Computed values

N at a subsurface interstitial site of the Al-terminated γ-phase TiAl(110) surface, indices of the four-atom cell, the most weakly bound atom of an adsorbed layer of 4.4 N atoms/nm² (3 per cell), with the others left on the surface, most stable site 2.15 to 5 Å deep by rev-vdW-DF2 (remark: this method missed its lab check on pure metals) => energy relative to adsorbed N -1.16 eV
nitrogen interstitial in the subsurface region of ScSi(010) (Sc-terminated), axes c < a < b, the most weakly bound atom of an adsorbed layer of 5.2 N atoms/nm² (3 per cell), with the others left on the surface, most stable site 2.15 to 4.3 Å deep by RPBE on rescaled rev-vdW-DF2 geometries (remark: the same calculation in rev-vdW-DF2 missed its lab check on pure metals) => energy relative to adsorbed N -0.01 eV